DFT results

We ran DFT-r2SCAN on MoB2P4 (P63/mmc, no. 194) and found that its modulus of rigidity is 133 GPa and its elastic modulus (E) is 313 GPa.
We ran PET-OMat, on slabs that it relaxed and DFT didn't on PaAcO4 (I41/a, no. 88) and found that its average surface energy of the equilibrium crystal shape from slabs relaxed only with a machine-learning potential is 0.51 J/m^2, its area fraction of the dominant facet family in the Wulff shape (slabs relaxed by MLIP only) is 100 %, its Wulff shape flatness (slabs relaxed with an MLIP only) is 1.02, its Wulff shape elongation (slabs relaxed with an MLIP only) is 1 and its ECS sphericity from surface slabs optimised with an ML potential alone is 0.85.